Simulation summary

compound  space group  system  theory  remark  result
trigonal intermetallic IrPt2  P-3m1  -  SCAN+rVV10  -  electronic DOS in a window of about ±0.4 eV centered on the Fermi energy 1.291 states/eV per atom
triclinic intermetallic Pd3Ag7  P-1  Zn atom occupying an Ag lattice site (ZnAg) (site 3 of 4), 1 in 21  DFT-PBEsol  -  electronic DOS in a window of about ±0.4 eV centered on the Fermi energy 0.308 states/eV per atom
tetragonal lanthanum indium oxide (LaInO)  P4/nmm  neutral H interstitial (H(i)), 24-atom cell  HSE12s+SOC  -  electronic DOS in a window of about ±0.4 eV centered on the Fermi energy 0.328 states/eV per atom
tetragonal intermetallic FeCo5Ni2  I4/mmm  -  DFT-r2SCAN  -  E_f -0.01 eV/atom
monoclinic InGaSSe  Cm  freestanding sheet, 2 layers  r²SCAN+D3(BJ)  -  average nearest-neighbor distance 2.424 Å; separation of the outermost nuclei along the surface normal 7.998 Å; mean interlayer d-spacing 4.913 Å
tetragonal Cs2ZnCl4F  P4/mmm  -  SevenNet-l3i5 (machine-learned potential)  doubtful: the cell and its end members may not have kept one structure  Cs2ZnF5–Cs2ZnCl5 mixing energy (P4/mmm endmembers as reference) -6.672 meV/atom
rock-salt InTe  -  Lu atom occupying an In lattice site (LuIn), 1 in 16  DFT-PBEsol  -  electronic DOS in a window of about ±0.4 eV centered on the Fermi energy 0.429 states/eV per atom
orthorhombic vanadium hafnium molybdenum oxide (V2HfMoO8)  Cmm2  -  DFT (LDA)  -  electronic DOS in a window of about ±0.4 eV centered on the Fermi energy 0.495 states/eV per atom; spin polarization ratio near the Fermi energy 24.11 %; maximum local spin moment 1.112 Bohr magnetons
tetragonal intermetallic Ti2CrAg  P4/mmm  (110) slab, 8.5 Å film  DFT (LDA)  doubtful: it includes the strain energy of another functional's geometry  γ_surf 2.12 J m⁻²
tetragonal La8Ge5Sb  I-4  -  DFT-PBEsol  -  electronic DOS in a window of about ±0.4 eV centered on the Fermi energy 0.647 states/eV per atom
tetragonal magnesium iridium aluminum boride (Mg2Ir5AlB2)  P4/mbm  Co atom occupying an Ir lattice site (CoIr) (4-fold site), 1 in 20  DFT-r2SCAN  -  electronic DOS in a window of about ±0.4 eV centered on the Fermi energy 0.285 states/eV per atom
monoclinic intermetallic FeIr4Rh3  C2/m  (010) slab, 5.4 Å film  DFT-r2SCAN  -  work function 4.89 eV
SrPd2GaSn  P4/nmm  (100) surface, 9.2 Å film  PET-MAD-S 1.6 (machine-learned potential)  -  γ_surf 0.87 J m⁻²
Sr8MgIn2  Immm  Sn substituting for In, 1 in 6  N12  -  electronic DOS in a window of about ±0.4 eV centered on the Fermi energy 0.912 states/eV per atom
tetragonal HfTi2C2N  I4mm  neutral C vacancy defect (VC) (next to 4 Hf and 2 Ti), 30-atom cell, from the pure elements  DFT-HSE06  doubtful: it includes the strain energy of another functional's geometry  formation enthalpy 0.80 eV
monoclinic Y4N2STeSe  Cm  -  GLLB-SC  -  electron effective mass 0.76 m₀
K2Ag2TiS4  P1  -  DFT-r2SCAN  -  E_f -1.05 eV/atom
Fe5CoNi4  -  (110) film, about 8 Å thick ({310} on the underlying tetragonal axes)  DFT-PBEsol  -  calculated VBM–CBM gap 0.00 eV
trigonal gallium aluminum phosphide (Ga2AlP3)  P3m1  neutral Al vacancy defect (VAl) (site 2 of 2), 36-atom cell, from the pure elements  DFT (LDA)  doubtful: it includes the strain energy of another functional's geometry  formation enthalpy 4.99 eV
monoclinic intermetallic BaFe2Ga5  C2/m  -  DFT-HSE06  -  net magnetic moment μ 0.69 μB per atom
orthorhombic tin gallium oxide (SnGa4O7)  Pmn21  Ge atom occupying a Sn lattice site (GeSn), 1 in 4  DFT-HSE06  -  calculated largest E_g near the Fermi energy 3.938 eV; calculated HOMO-LUMO energy gap ΔE_HL 3.938 eV
β-MoB2  -  S atom occupying a B lattice site (SB) (site 2 of 2), 1 in 16  r²SCAN+SOC  doubtful: it includes the strain energy of another functional's geometry  substitution energy 6.04 eV
tetragonal intermetallic Nb5Pt4Cu  P4/mmm  (110) slab, 7.9 Å film  SG4  doubtful  electronic DOS in a window of about ±0.2 eV centered on the Fermi energy 1.095 states/eV per atom
monoclinic strontium tungsten oxide (SrW2O6)  C2/m  -  PET-MAD-S 1.6 (machine-learned potential)  -  atomic volume 14.0 Å³ per atom